| formula | symmetry | case | method | remark | smallest-magnitude principal value of the ¹⁷⁷Hf hyperfine tensor [MHz] | ¹⁷⁷Hf HFC principal value Aii (second largest in magnitude) [MHz] | ¹⁷⁷Hf principal hyperfine coupling constant (largest in magnitude) [MHz] |
|---|---|---|---|---|---|---|---|
| baddeleyite-type HfO2 | - | In substitutional on Hf, charge +1, spin 1, about C1 symmetry, nucleus: Hf with 7 O at 2.07 to 2.19 Å, 3.7 Å from the atom with the most spin | HSE06 | a lower, rearranged state exists; the isotropic part lacks core polarization | -10.5 | -11.4 | -11.8 |
| HfZrO4 | Pc | vacancy of O next to interstitial H, polar orthorhombic phase, Hf and Zr in alternate (001) planes, charge -2, spin 1/2, on the O site with 1 Hf and 2 Zr at a mean 2.11 Å, about C1 symmetry, nucleus: Hf with 7 O at 2.05 to 2.24 Å, 3.55 Å from the atom with the most spin | HSE06 | hardly checked against measurements for such a metal; the isotropic part lacks core polarization | 9.83 | 10.2 | 10.6 |